Calculated properties

| Formula | Case | Theory | Remark | Mean length of the stretching bonds [Å] |
|---|---|---|---|---|
| α-cristobalite SiO2(101) with 4.9 single silanols per nm² | band of the O-H stretch of OH bonded to Si (one mode per cell) at the reacting site after the step O-HfCl3* + tBuOH → O-HfCl2(OtBu)* + HCl (earlier: HfCl4 binds at O-H and loses Cl as HCl), 1.6 nm² cell | DFT-PBEsol | the product may have lower forms | 0.977 |